Task: estimate the r2SCAN result for Co6GaInSc4 (P-3m1, no. 164) (remark: doubtful: it relaxed to a cell whose proportions differ from the given one's by over 8%).
Answer: energy of mixing from Sc2Co3Ga and Sc2Co3In in the P63/mmc structure -56.23 meV/atom, Poisson's ratio (Hill average) 0.337, longitudinal speed of sound in a polycrystal 5.147 km/s, transverse speed of sound in a polycrystal 2.553 km/s and elastic Debye temperature 344.0 K